Simulation summary

When a Zn atom (bonded to 5 O; 3.56 Å from the defect) at interstitial H (charge -1; as a hydroxyl; nearest metals In at 2.5 Å, In at 2.6 Å, In at 2.8 Å, In at 2.9 Å and In at 3.3 Å) in amorphous In-Zn oxide (In:Zn = 1:2) is calculated with LAK on r²SCAN geometries (remark: such values missed their lab check; a learned potential made the glass; metals trap two of the electrons, and in HSE06 such forms are almost never as stable as charge +1; includes a lasting rearrangement of the glass), the C_Q (e²qQ/h) of ⁶⁷Zn is 11.9 MHz.

When a Zn atom (bonded to 4 O; 3.73 Å from the defect) at an O vacancy holding one H (charge -1; as H on metal; the missing O was bonded to 4 Zn; nearest metals Zn at 1.6 Å, Zn at 1.7 Å, Zn at 1.7 Å, Zn at 2.2 Å and Zn at 3.5 Å) in Ga-Zn-O in the amorphous phase (Ga:Zn at. ratio 1:5) is calculated with r²SCAN (remark: such values missed their lab check; a learned potential made the glass; metals trap two of the electrons, and in HSE06 such forms are almost never as stable as charge +1), the C_Q (e²qQ/h) of ⁶⁷Zn is 17.0 MHz and the quadrupole asymmetry parameter η is 0.80.

When a Zn atom (bonded to 4 O; 3.50 Å from the defect) at an O vacancy (charge 0; the missing O was bonded to 1 In and 2 Zn; nearest metals In at 1.2 Å, Zn at 1.8 Å, Zn at 1.8 Å, In at 3.4 Å and Zn at 3.5 Å) in In-Zn-O in the amorphous phase (In:Zn at. ratio 1:1) is calculated with r²SCAN (remark: such values missed their lab check; a learned potential made the glass), the C_Q (e²qQ/h) of ⁶⁷Zn is -8.6 MHz and the quadrupole asymmetry parameter η is 0.73.

We ran LAK on r²SCAN geometries on a Zn atom (bonded to 3 O; to 4 O without the defect; 3.63 Å from the defect) at interstitial H (charge -1; as a hydroxyl; nearest metals Zn at 2.5 Å, Zn at 2.6 Å, Ga at 2.7 Å, Zn at 2.7 Å and Ga at 2.7 Å) in amorphous Ga-Zn oxide (Ga:Zn = 1:2) (remark: such values missed their lab check; a learned potential made the glass; metals trap two of the electrons, and in HSE06 such forms are almost never as stable as charge +1; includes a lasting rearrangement of the glass; the sign means little, as η is near 1) and found that its C_Q (e²qQ/h) of ⁶⁷Zn is 39.4 MHz.